First-principles data

Formula; Symmetry; Method; Result
orthorhombic La2Rh; Pnma; r²SCAN; cell volume per atom 28.4 Å³/atom
triclinic C14H24Br3CoN4; P-1; r2SCAN+rVV10; "modulus of elasticity in shear 8.4 GPa; modulus of elasticity in tension 21.5 GPa; Poisson's ratio ν 0.28; mass density 2.11 g/cm^3; hydrostatic bulk modulus 13.9 GPa; universal elastic anisotropy (A_U) 2.3"
triclinic TlHIF7; P-1; r2SCAN shifted to the HSE06 gap; "optical absorption edge at 1 μm⁻¹ (direct transitions only) 5.84 eV; computed absorption edge offset above E_g 0.13 eV; optical absorption edge at 10 μm⁻¹ (direct transitions only) 6.01 eV; absorption coefficient at 589 nm from direct transitions 0.00 per μm; ideal solar cell efficiency for a 0.5 μm thick absorber with direct absorption only 0.0 %"
tetragonal La4Zn2O; I4/mmm; r²SCAN; bulk modulus B_0 58 GPa
monoclinic HfTi2NiPd3As4; Pm; r²SCAN; "single-crystal elastic constant C44 55.6 GPa; single-crystal elastic constant C55 56.9 GPa; single-crystal elastic constant C66 73.2 GPa; single-crystal elastic constant C15 3.5 GPa; single-crystal elastic constant C25 -4.6 GPa; single-crystal elastic constant C35 5.5 GPa"
tetragonal Hf2NiAl8; P4/mmm; r²SCAN; "principal component of the electric field gradient at the hafnium site -3.30 ×10²¹ V/m²; asymmetry parameter of the electric field gradient at Hf 0.00; absolute value of the nuclear quadrupole coupling constant of hafnium 269 MHz; frequency of the uppermost Hf NQR line 57.5 MHz; principal component of the electric field gradient at the nickel site 2.21 ×10²¹ V/m²; asymmetry parameter of the electric field gradient at Ni 0.00"
rhombohedral Ce2BiI2; R-3m; r2SCAN+rVV10; heat of formation -1.40 eV/atom
rhombohedral LaMg2AgAu4; R-3m; r²SCAN; heat of formation -0.57 eV/atom
monoclinic RbC6HO4Cl2·2H2O; P2_1/c; r2SCAN+rVV10 shifted to the HSE06 gap; "computed absorption edge offset above E_g 0.00 eV; optical absorption edge at 10 μm⁻¹ (direct transitions only) 2.14 eV"
orthorhombic Hf3Cu4Si4; Immm; r²SCAN; "DOS at the Fermi level (SOC included) 0.40 per eV per atom; E_coh with spin-orbit coupling 5.28 eV/atom"
orthorhombic CoPt; Pmma; r²SCAN; "⟨V_Bader⟩(Co) 9.9 Å³; ⟨V_Bader⟩(Pt) 16.8 Å³"
WO2F2; Cc; r2SCAN+rVV10; "effective mass of electrons in the layer plane 0.59 m0; conduction-band density-of-states effective mass 3.3 m0; effective density of states in the conduction band at room temperature 1.5e+20 per cm³; gap to the next-higher conduction band 0.57 eV; m_h 1.7 m0; hole eff. mass (in-plane) 1.2 m0"
cubic Ta3Fe20B6; Fm-3m; r²SCAN; "DOS at the Fermi level (SOC included) 0.52 per eV per atom; E_coh with spin-orbit coupling 5.42 eV/atom"
rhombohedral Sc4MgIr2Cu; R-3m; r²SCAN; bulk modulus B_0 120 GPa
monoclinic K3NaHf2O6; C2/m; r²SCAN; E_coh with spin-orbit coupling 5.50 eV/atom
rhombohedral Cs2LiCr3F12; R-3m; r2SCAN+U; "conduction-band density-of-states effective mass 6.8 m0; effective density of states in the conduction band at room temperature 4.4e+20 per cm³; gap to the next-higher conduction band in the same spin channel 0.00 eV; ΔE from CBM to opposite-spin CBM 0.98 eV; m_h 16 m0; valence-band density-of-states effective mass 19 m0"